Calculated properties

Task: estimate the r2SCAN-D4//rev-vdW-DF2 result for the sublimation V2(OiPr)8(s) → V2(OiPr)8(g) (molecular crystal, space group P-1, 1 formula unit per primitive cell) (remark: the same calculation in rev-vdW-DF2 missed its lab check on differences between like compounds).
Answer: static-lattice sublimation energy 125.7 kJ mol⁻¹, ΔH$_{subl}$ at T = 298 K 123.2 kJ mol⁻¹ and D4 London dispersion contribution to the sublimation energy (no vibrations) 93.0 kJ mol⁻¹

Task: estimate the rev-vdW-DF2 result for the sublimation Bi2(Et)4(s) → Bi2(Et)4(g) (crystalline molecular solid, P21/c symmetry, primitive-cell Z = 2) (remark: this method missed its lab check on differences between like compounds; this functional's sublimation energies depend on the pseudopotentials).
Answer: static-lattice sublimation energy 99.9 kJ mol⁻¹, ΔH$_{subl}$ at T = 298 K 96.2 kJ mol⁻¹, energy required to separate the crystal into isolated molecules frozen at their crystal geometry 103.7 kJ mol⁻¹ and molecular relaxation energy (gas-phase minimum minus isolated molecule at its crystal geometry) -3.9 kJ mol⁻¹

Task: estimate the r2SCAN+rVV10//rev-vdW-DF2 result for solid Ti(C12H21Si)2(NH2) (C12H21Si has SMILES Cc1c(C)c([Si](C)(C)C)[c-](C)c1C) (crystalline molecular solid, P$\bar{1}$ symmetry, primitive-cell Z = 2) (remark: the same calculation in rev-vdW-DF2 missed its lab check on differences between like compounds).
Answer: static-lattice sublimation energy 157.7 kJ mol⁻¹ and sublimation enthalpy at 298 K from the static energy with a −2RT correction 152.7 kJ mol⁻¹

Task: estimate the r2SCAN+rVV10//rev-vdW-DF2 result for solid Cr(C9H10S)(CO)3 (C9H10S has SMILES CC1SCc2ccccc21) (P21 molecular crystal, primitive cell of 2 formula units) (remark: the same calculation in rev-vdW-DF2 missed its lab check on differences between like compounds).
Answer: static-lattice sublimation energy 126.5 kJ mol⁻¹ and ΔH$_{subl}$ at T = 298 K 120.9 kJ mol⁻¹

Q: What does rev-vdW-DF2 give for the sublimation 1/3 Al3(C6H18PSi2)3H6(s) → AlC6H20PSi2(g) (C6H18PSi2 has SMILES C[Si](C)(C)[P-][Si](C)(C)C) (molecular crystal, space group P63) (remark: this method missed its lab check on differences between like compounds; this functional's sublimation energies depend on the pseudopotentials)?
A: The static-lattice sublimation energy is 182.8 kJ mol⁻¹ and the ΔH$_{subl}$ at T = 298 K is 176.5 kJ mol⁻¹.

Task: estimate the PBE0-D4//rev-vdW-DF2 result for solid Ca(C5Me5)2(C4H10O) (C4H10O has SMILES CCOCC) (molecular crystal, space group P212121, 4 formula units per primitive cell, hypothetical packing copied from the Sr analogue, an ordered model of a disordered crystal) (remark: the same calculation in rev-vdW-DF2 missed its lab check on differences between like compounds).
Answer: static-lattice sublimation energy 119.5 kJ mol⁻¹, sublimation enthalpy at 298 K from the static energy with a −2RT correction 114.5 kJ mol⁻¹ and D4 London dispersion contribution to the sublimation energy (no vibrations) 128.0 kJ mol⁻¹

Task: estimate the PBE0-D4//rev-vdW-DF2 result for solid C8H20Sb2 (SMILES C[CH2][Sb]([CH2]C)[Sb]([CH2]C)[CH2]C) (crystalline molecular solid, P21/c symmetry, primitive-cell Z = 4) (remark: the same calculation in rev-vdW-DF2 missed its lab check on differences between like compounds; the crystal's bond lengths may be wrong, to judge by measurements; the crystal's structure is less sure, from a coarse mesh).
Answer: static-lattice sublimation energy 102.0 kJ mol⁻¹, ΔH$_{subl}$ at T = 298 K 99.7 kJ mol⁻¹ and D4 London dispersion contribution to the sublimation energy (no vibrations) 102.2 kJ mol⁻¹

Q: What does PBE0-D4//rev-vdW-DF2 give for solid Sm(hfac)3(C3H4N2)2 (C3H4N2 has SMILES c1cn[nH]c1) (crystalline molecular solid, P21/c symmetry, primitive-cell Z = 4) (remark: the same calculation in rev-vdW-DF2 missed its lab check on differences between like compounds)?
A: The static-lattice sublimation energy is 126.9 kJ mol⁻¹, the sublimation enthalpy at 298 K from the static energy with a −2RT correction is 122.0 kJ mol⁻¹ and the D4 London dispersion contribution to the sublimation energy (no vibrations) is 152.4 kJ mol⁻¹.

Q: What does PBE0-D4//rev-vdW-DF2 give for solid Hf(hmds)2(NMe2)Cl (molecular solid, P21/c, 8 f.u. per primitive cell, assumed isostructural with the zirconium analogue) (remark: the same calculation in rev-vdW-DF2 missed its lab check on differences between like compounds)?
A: The static-lattice sublimation energy is 111.0 kJ mol⁻¹, the sublimation enthalpy at 298 K from the static energy with a −2RT correction is 106.0 kJ mol⁻¹ and the D4 London dispersion contribution to the sublimation energy (no vibrations) is 131.0 kJ mol⁻¹.

Task: estimate the r2SCAN-D4//rev-vdW-DF2 result for solid Ni(C12H15N2Si)2 (C12H15N2Si has SMILES C[Si](C)(C)[N-]c1cccc2cccnc12) (crystalline molecular solid, C2/c symmetry, primitive-cell Z = 4) (remark: the same calculation in rev-vdW-DF2 missed its lab check on differences between like compounds).
Answer: static-lattice sublimation energy 153.2 kJ mol⁻¹, sublimation enthalpy at 298 K from the static energy with a −2RT correction 148.2 kJ mol⁻¹ and D4 London dispersion contribution to the sublimation energy (no vibrations) 106.3 kJ mol⁻¹

Q: What does PBE0-D4//rev-vdW-DF2 give for solid Zr(C5H5)2(CH6B)Cl (CH6B has SMILES [BH3-]C) (crystalline molecular solid, P21/c symmetry, primitive-cell Z = 8) (remark: the same calculation in rev-vdW-DF2 missed its lab check on differences between like compounds)?
A: The static-lattice sublimation energy is 102.4 kJ mol⁻¹, the sublimation enthalpy at 298 K from the static energy with a −2RT correction is 97.5 kJ mol⁻¹ and the D4 London dispersion contribution to the sublimation energy (no vibrations) is 92.7 kJ mol⁻¹.

Q: What does r2SCAN+rVV10//rev-vdW-DF2 give for the sublimation Cu2(C6H6F9O3P)4(O2CCF3)2(s) → Cu2(C6H6F9O3P)4(O2CCF3)2(g) (C6H6F9O3P has SMILES FC(F)(F)COP(OCC(F)(F)F)OCC(F)(F)F) (crystalline molecular solid, P21/c, 2 formula units per primitive unit cell, crystallographic disorder removed in the model) (remark: the same calculation in rev-vdW-DF2 missed its lab check on differences between like compounds)?
A: The static-lattice sublimation energy is 279.9 kJ mol⁻¹ and the ΔH$_{subl}$ at T = 298 K is 274.1 kJ mol⁻¹.

Q: What does r2SCAN+rVV10//rev-vdW-DF2 give for the sublimation 1/2 Al2(C5H10N)2(Me)4(s) → AlC7H16N(g) (C5H10N has SMILES [NH-]C1CCCC1) (P41212 molecular crystal, primitive cell of 4 formula units) (remark: the same calculation in rev-vdW-DF2 missed its lab check on differences between like compounds)?
A: The static-lattice sublimation energy is 191.4 kJ mol⁻¹ and the ΔH$_{subl}$ at T = 298 K is 185.2 kJ mol⁻¹.

Task: estimate the rev-vdW-DF2 result for solid Ru(C7H9O2)3 (C7H9O2 has SMILES CC(=O)C1=C([O-])CCC1) (molecular solid, P21/c, 4 f.u. per primitive cell, assumed isostructural with the aluminum analogue) (remark: this method missed its lab check on differences between like compounds; this functional's sublimation energies depend on the pseudopotentials).
Answer: static-lattice sublimation energy 189.6 kJ mol⁻¹, sublimation enthalpy at 298 K from the static energy with a −2RT correction 184.7 kJ mol⁻¹, energy required to separate the crystal into isolated molecules frozen at their crystal geometry 196.9 kJ mol⁻¹ and molecular relaxation energy (gas-phase minimum minus isolated molecule at its crystal geometry) -7.3 kJ mol⁻¹

Q: What does r2SCAN-D4//rev-vdW-DF2 give for solid Sr(diglyme)(C2H12B2N)2 (C2H12B2N has SMILES [BH3-][N+]([BH3-])(C)C) (molecular crystal, space group Pnma, 4 formula units per primitive cell, hypothetical structure by analogy with the calcium compound) (remark: the same calculation in rev-vdW-DF2 missed its lab check on differences between like compounds)?
A: The static-lattice sublimation energy is 128.6 kJ mol⁻¹, the sublimation enthalpy at 298 K from the static energy with a −2RT correction is 123.6 kJ mol⁻¹ and the D4 London dispersion contribution to the sublimation energy (no vibrations) is 68.7 kJ mol⁻¹.

Q: What does rev-vdW-DF2 give for the sublimation 1/2 Al2(C17H32N3)2(OMe)2(Me)2(s) → AlC19H38N3O(g) (C17H32N3 has SMILES CCN(CC)C(=NC1CCCCC1)[N-]C1CCCCC1) (crystalline molecular solid, C2/c symmetry, primitive-cell Z = 2) (remark: this method missed its lab check on differences between like compounds; this functional's sublimation energies depend on the pseudopotentials)?
A: The static-lattice sublimation energy is 182.1 kJ mol⁻¹ and the ΔH$_{subl}$ at T = 298 K is 178.5 kJ mol⁻¹.

Task: estimate the r2SCAN+rVV10//rev-vdW-DF2 result for solid Ca(C5Me5)2(thf)2 (molecular solid, C2/c, 4 f.u. per primitive cell, assumed isostructural with the strontium analogue) (remark: the same calculation in rev-vdW-DF2 missed its lab check on differences between like compounds).
Answer: static-lattice sublimation energy 177.3 kJ mol⁻¹ and sublimation enthalpy at 298 K from the static energy with a −2RT correction 172.3 kJ mol⁻¹

Q: What does PBE0-D4//rev-vdW-DF2 give for solid V(C12H18N)2 (C12H18N has SMILES c1c[cH-]c(CCN2CCCCC2)c1) (crystalline molecular solid, P21/c symmetry, primitive-cell Z = 2) (remark: the same calculation in rev-vdW-DF2 missed its lab check on differences between like compounds)?
A: The static-lattice sublimation energy is 132.7 kJ mol⁻¹, the sublimation enthalpy at 298 K from the static energy with a −2RT correction is 127.8 kJ mol⁻¹ and the D4 London dispersion contribution to the sublimation energy (no vibrations) is 145.0 kJ mol⁻¹.

Q: What does rev-vdW-DF2 give for the sublimation 1/2 Ti2(C7H17N2O)2(OiPr)6(s) → TiC16H38N2O4(g) (C7H17N2O has SMILES CN(C)CC([O-])CN(C)C) (hypothetical molecular solid isotypic with the zirconium analogue, ordered approximant of a disordered crystal, C2/c, Z(primitive) = 4) (remark: this method missed its lab check on differences between like compounds; the molecule's bonding changes as it leaves the crystal; this functional's sublimation energies depend on the pseudopotentials)?
A: The static-lattice sublimation energy is 106.4 kJ mol⁻¹ and the sublimation enthalpy at 298 K from the static energy with a −2RT correction is 101.4 kJ mol⁻¹.

Task: estimate the r2SCAN+rVV10//rev-vdW-DF2 result for solid Fe(C9H10BN6)2 (C9H10BN6 has SMILES c1cnn([BH-](n2cccn2)n2cccn2)c1) (crystalline molecular solid, P21/c symmetry, primitive-cell Z = 4) (remark: the same calculation in rev-vdW-DF2 missed its lab check on differences between like compounds).
Answer: static-lattice sublimation energy 149.4 kJ mol⁻¹ and sublimation enthalpy at 298 K from the static energy with a −2RT correction 144.4 kJ mol⁻¹

Task: estimate the r2SCAN+rVV10//rev-vdW-DF2 result for solid Fe(C14H14O2) (C14H14O2 has SMILES c1cc2[c-](c1)COCc1ccc[c-]1COC2) (crystalline molecular solid, P21/c symmetry, primitive-cell Z = 8) (remark: the same calculation in rev-vdW-DF2 missed its lab check on differences between like compounds).
Answer: static-lattice sublimation energy 118.3 kJ mol⁻¹ and sublimation enthalpy at 298 K from the static energy with a −2RT correction 113.4 kJ mol⁻¹

Q: What does r2SCAN+rVV10//rev-vdW-DF2 give for solid Fe(C10H14O2)(CO)3 (C10H14O2 has SMILES CC(=O)OC1=CC(C)(C)CC=C1) (crystalline molecular solid, P$\bar{1}$ symmetry, primitive-cell Z = 2) (remark: the same calculation in rev-vdW-DF2 missed its lab check on differences between like compounds)?
A: The static-lattice sublimation energy is 115.7 kJ mol⁻¹ and the ΔH$_{subl}$ at T = 298 K is 110.4 kJ mol⁻¹.

Task: estimate the r2SCAN-D4//rev-vdW-DF2 result for solid Ru(C5Me5)(CO)2Cl (crystalline molecular solid, P$\bar{1}$, 2 formula units per primitive unit cell, crystallographic disorder removed in the model) (remark: the same calculation in rev-vdW-DF2 missed its lab check on differences between like compounds).
Answer: static-lattice sublimation energy 106.9 kJ mol⁻¹, ΔH$_{subl}$ at T = 298 K 101.8 kJ mol⁻¹ and D4 London dispersion contribution to the sublimation energy (no vibrations) 56.7 kJ mol⁻¹

Q: What does rev-vdW-DF2 give for the sublimation In2(C12H27O4Si)2(Me)4(s) → In2(C12H27O4Si)2(Me)4(g) (C12H27O4Si has SMILES CC(C)(C)O[Si]([O-])(OC(C)(C)C)OC(C)(C)C) (molecular crystal, space group Pnn2, 2 formula units per primitive cell, hypothetical packing copied from the Al analogue) (remark: this method missed its lab check on differences between like compounds; the real compound may be bridged, and far less volatile; this functional's sublimation energies depend on the pseudopotentials)?
A: The static-lattice sublimation energy is 163.0 kJ mol⁻¹, the sublimation enthalpy at 298 K from the static energy with a −2RT correction is 158.0 kJ mol⁻¹, the energy required to separate the crystal into isolated molecules frozen at their crystal geometry is 170.1 kJ mol⁻¹ and the molecular relaxation energy (gas-phase minimum minus isolated molecule at its crystal geometry) is -7.1 kJ mol⁻¹.

Q: What does r2SCAN+rVV10//rev-vdW-DF2 give for solid Os(C10H14)(acac)2 (C10H14 has SMILES CC1=CCC2C=CCC1C2) (molecular crystal, space group P21/c, 4 formula units per primitive cell, hypothetical packing copied from the Ru analogue) (remark: the same calculation in rev-vdW-DF2 missed its lab check on differences between like compounds)?
A: The static-lattice sublimation energy is 140.2 kJ mol⁻¹ and the sublimation enthalpy at 298 K from the static energy with a −2RT correction is 135.2 kJ mol⁻¹.

Q: What does rev-vdW-DF2 give for the sublimation Ga2(C12H26N2O2)2(Me)2(s) → Ga2(C12H26N2O2)2(Me)2(g) (C12H26N2O2 has SMILES CN(C)CCN(CC(C)(C)[O-])CC(C)(C)[O-]) (molecular solid, P21/c, 2 f.u. per primitive cell, assumed isostructural with the aluminum analogue) (remark: this method missed its lab check on differences between like compounds; this functional's sublimation energies depend on the pseudopotentials)?
A: The static-lattice sublimation energy is 180.4 kJ mol⁻¹, the sublimation enthalpy at 298 K from the static energy with a −2RT correction is 175.5 kJ mol⁻¹, the energy required to separate the crystal into isolated molecules frozen at their crystal geometry is 190.6 kJ mol⁻¹ and the molecular relaxation energy (gas-phase minimum minus isolated molecule at its crystal geometry) is -10.1 kJ mol⁻¹.

Q: What does rev-vdW-DF2 give for solid Li(C17H35N4) (C17H35N4 has SMILES CCN(CC)CCN=C(C)C=C(C)[N-]CCN(CC)CC) (crystalline molecular solid, P$\bar{1}$ symmetry, primitive-cell Z = 4) (remark: this method missed its lab check on differences between like compounds; this functional's sublimation energies depend on the pseudopotentials)?
A: The static-lattice sublimation energy is 134.7 kJ mol⁻¹, the sublimation enthalpy at 298 K from the static energy with a −2RT correction is 129.7 kJ mol⁻¹, the energy required to separate the crystal into isolated molecules frozen at their crystal geometry is 142.5 kJ mol⁻¹ and the molecular relaxation energy (gas-phase minimum minus isolated molecule at its crystal geometry) is -7.8 kJ mol⁻¹.

Task: estimate the PBE0-D4//rev-vdW-DF2 result for the formation of PtCCl$_{2}$O(g) from 1/2 Pt$_{2}$(CO)$_{2}$Cl$_{4}$(s) (crystalline molecular solid, P42/m symmetry, primitive-cell Z = 2) (remark: the same calculation in rev-vdW-DF2 missed its lab check on differences between like compounds).
Answer: static-lattice sublimation energy 173.1 kJ mol⁻¹ and ΔH$_{subl}$ at T = 298 K 167.6 kJ mol⁻¹

Q: What does r2SCAN-D4//rev-vdW-DF2 give for solid Cr(C6H5Cl)(CO)3 (C6H5Cl has SMILES Clc1ccccc1) (P212121 molecular crystal, primitive cell of 4 formula units) (remark: the same calculation in rev-vdW-DF2 missed its lab check on differences between like compounds)?
A: The static-lattice sublimation energy is 104.7 kJ mol⁻¹, the ΔH$_{subl}$ at T = 298 K is 98.7 kJ mol⁻¹ and the D4 London dispersion contribution to the sublimation energy (no vibrations) is 52.2 kJ mol⁻¹.

Q: What does r2SCAN-D4//rev-vdW-DF2 give for solid Ti(C11H19N2)3(C4H6N3) (C11H19N2 has SMILES CC(C)(C)c1cc(C(C)(C)C)[n-]n1, C4H6N3 has SMILES Cc1n[n-]c(C)n1) (crystalline molecular solid, P21/c, 4 formula units per primitive unit cell, crystallographic disorder removed in the model) (remark: the same calculation in rev-vdW-DF2 missed its lab check on differences between like compounds)?
A: The static-lattice sublimation energy is 162.3 kJ mol⁻¹, the sublimation enthalpy at 298 K from the static energy with a −2RT correction is 157.4 kJ mol⁻¹ and the D4 London dispersion contribution to the sublimation energy (no vibrations) is 122.4 kJ mol⁻¹.

Task: estimate the rev-vdW-DF2 result for solid Fe(C11H16N)2 (C11H16N has SMILES c1cc[c-](CN2CCCCC2)c1) (crystalline molecular solid, P21/c symmetry, primitive-cell Z = 2) (remark: this method missed its lab check on differences between like compounds; this functional's sublimation energies depend on the pseudopotentials).
Answer: static-lattice sublimation energy 154.1 kJ mol⁻¹, ΔH$_{subl}$ at T = 298 K 149.8 kJ mol⁻¹, energy required to separate the crystal into isolated molecules frozen at their crystal geometry 158.7 kJ mol⁻¹ and molecular relaxation energy (gas-phase minimum minus isolated molecule at its crystal geometry) -4.6 kJ mol⁻¹

Task: estimate the r2SCAN+rVV10//rev-vdW-DF2 result for solid C3H6NSb (SMILES [CH3][Sb]([CH3])[C]#N) (crystalline molecular solid, C2/c symmetry, primitive-cell Z = 4) (remark: the same calculation in rev-vdW-DF2 missed its lab check on differences between like compounds).
Answer: static-lattice sublimation energy 89.8 kJ mol⁻¹ and ΔH$_{subl}$ at T = 298 K 85.3 kJ mol⁻¹